When TaSn3Se6Te2 (space group P-6m2) is calculated with rev-vdW-DF2, the formation energy from the elements is -0.18 eV per atom.